First-principles data

[HSE06 ΔSCF on r2SCAN+rVV10 geometries] α-cristobalite SiO2(101) with 2.4 OSiMe3 and 2.4 OH per nm², C atom (bonded to H, O and 2 C) of intact adsorbed AlMe2(OiPr), coverage 0.61 per nm² (remark: its lab check passed, but had no case like this; one of several forms of this termination): C 1s binding energy (referenced to the vacuum level of the adsorbate-free surface, calibrated to one measured line) = 290.40 eV
[RPBE ΔSCF on r2SCAN+rVV10 geometries] 0.25 ML O(hcp)/Ru(0001)-(2×2), C atom (bonded to 3 H and Si; one of 3 alike) of intact adsorbed trimethyl(pyrrolidino)silane, coverage 0.99 × 10¹⁴ cm⁻² (remark: its lab check passed, but had no case like this; the hole is probably overscreened in this small cell; a charge-transfer final state, so the main line may lie higher): binding energy E_b of the carbon 1s level with respect to the Fermi energy after calibration to one experimental line = 284.72 eV
[r2SCAN ΔSCF on r2SCAN+rVV10 geometries] bare monoclinic HfO2(001), C atom (in C2H3O; bonded to 3 H and C) of reacted acetic acid (split into C2H3O (on Hf and O) and OH (on Hf)), coverage 0.95 per nm² (remark: its lab check passed, but had no case like this; the surface is metastable, as it has a lower form; other products may be lower): C 1s binding energy (referenced to the vacuum level of the adsorbate-free surface, calibrated to one measured line) = 291.14 eV
[PBEsol ΔSCF on r2SCAN+rVV10 geometries] silicon (100) surface in the 2×1 reconstruction with one hydrogen atom bonded to each dimer atom, C atom (in C10H24MoN3; bonded to 3 H and N; one of 2 alike) of the adsorbed product of the step Si-H* + Mo(NtBu)2(NMe2)2 → Si-Mo(NtBu)2(NMe2)* + HNMe2, coverage 0.85 × 10¹⁴ cm⁻² (remark: its lab check passed, but had no case like this; the product may have lower forms): C 1s binding energy (referenced to the vacuum level of the adsorbate-free surface, calibrated to one measured line) = 290.60 eV
[HSE06 ΔSCF on r2SCAN+rVV10 geometries] hydroxyl-covered (0001) face of alpha-Al2O3 bearing 15.3 bridged OH groups per square nanometre, C atom (in C2H6AlO3; bonded to 2 H, O and Al) of the adsorbed product of the step O-AlMe2* + O3 → O-AlMe(CH2-OOOH)* (earlier: AlMe3 monomer binds at O-H and loses Me as CH4), coverage 0.73 × 10¹⁴ cm⁻² (remark: its lab check passed, but had no case like this; the product may have lower forms): C 1s binding energy (referenced to the vacuum level of the adsorbate-free surface, calibrated to one measured line) = 288.91 eV
[PBEsol ΔSCF on r2SCAN+rVV10 geometries] clean (110) surface of molybdenum, C atom (bonded to 2 H and 2 C; one of 2 alike) of intact adsorbed tricarbonyl(1,3-cyclohexadiene)ruthenium, coverage 0.89 × 10¹⁴ cm⁻² (remark: its lab check passed, but had no case like this; a charge-transfer final state, so the main line may lie higher): binding energy E_b of the carbon 1s level with respect to the Fermi energy after calibration to one experimental line = 284.80 eV